Computed values

[rev-vdW-DF2] HfO₂(1̄11) (monoclinic, clean surface), ordered monolayer of the carboxylic acid C9H18O2 (R-COOH → RCOO* + H*, R = octyl, H* on a surface anion), 2.29 molecules per nm², 1 per cell (remark: this kind of calculation missed its lab check; such tilts were far too large): off-normal tilt of the molecular chains = 79 degrees
[rev-vdW-DF2] unmodified tungsten (110), ordered monolayer of the thiol C12H26S (R-SH → RS* + ½ H2, R = dodecyl), 3.54 molecules per nm², 1 per cell (remark: this kind of calculation missed its lab check; such tilts were far too large): off-normal tilt of the molecular chains = 50 degrees
[rev-vdW-DF2] unmodified ruthenium (0001), ordered monolayer of the sulfonic acid C18H38O3S (R-SO3H → RSO3* + ½ H2, R = octadecyl), 3.17 molecules per nm², 1 per cell (remark: this kind of calculation missed its lab check; such tilts were far too large): off-normal tilt of the molecular chains = 58 degrees